Calculated properties

r2SCAN on HSE06 geometries run on baddeleyite (ZrO2), Mg_Zr–C_O center, charge 0, spin 1, on the O site with 3 Zr at a mean 2.09 Å, about C1 symmetry, nucleus: Zr with 6 O at 2.11 to 2.20 Å and 1 C at 2.36 Å, 2.36 Å from the atom with the most spin (remark: the isotropic part lacks core polarization; in a test radical the isotropic part was over 25% off the all-electron value) finished: axial ⁹¹Zr hyperfine coupling b (A∥ = a + 2b) = -5.12 MHz